First-principles data

Q: What does DFT-LDA give for SrAu2Cd (space group R-3m, No. 166)?
A: The ΔHf is -0.53 eV per atom.

Task: estimate the AM05 result for TaRhRuCu (space group F-43m, No. 216).
Answer: ΔHf -0.23 eV per atom

Q: What does r2SCAN+rVV10 give for Pb3Cl3I2Br (space group R3, No. 146)?
A: The volume is 35.2 A^3/atom.

Task: estimate the DFT (PBEsol) result for YTa2Ru3 (space group P4/mmm, No. 123).
Answer: ΔHf -0.37 eV per atom

Task: estimate the HSE06+D3 result for CH2ClF (space group P21, No. 4).
Answer: calculated band gap 7.96 eV

Task: estimate the r2SCAN meta-GGA result for GdNiAs (space group P63/mmc, No. 194).
Answer: polycrystalline shear wave velocity 2.466 km s⁻¹ and Debye temperature derived from elastic moduli 309.7 K

Task: estimate the r2SCAN meta-GGA result for NbRuSi (space group P-6m2, No. 187) (+3% biaxial strain in the (10-10) plane, other dimensions held).
Answer: electronic density of states near the Fermi level (within about 0.2 eV) 0.547 states/eV per atom, average band velocity magnitude at EF 5.155 10⁵ m/s, E_strain 39.61 meV per atom and mean in-plane stress σ∥ (positive = tensile) 13.26 GPa

Q: What does HSE06 hybrid DFT give for Cd5Cu (space group P-3m1)?
A: The volume is 20.3 A^3/atom.

Task: estimate the DFT-LDA result for PdNiSn4 (space group R-3m).
Answer: electronic density of states near the Fermi level (within about 0.2 eV) 0.405 states/eV per atom

Q: What does MACE-MPA-0+D3(BJ) (machine-learned potential) give for Cd2SiTe4 (space group I-42m)?
A: The elastic constant C44 is 16.49 GPa, the Poisson's ratio from the Hill-averaged bulk and shear moduli is 0.333, the longitudinal acoustic velocity (polycrystalline average) is 2.763 km s⁻¹, the polycrystalline shear wave velocity is 1.381 km s⁻¹ and the Debye temperature derived from elastic moduli is 143.2 K.

Q: What does HSE06 hybrid DFT give for rhombohedral NaN3 (started as R-3m)?
A: The calculated Eg (direct) is 5.897 eV.

Task: estimate the DFT (PBEsol) result for TiMoAu (space group P4/nmm, No. 129) (on the lattice of TiNbAu).
Answer: ρ0 × λ (∥ c) 16.50 10⁻¹⁶ Ω m²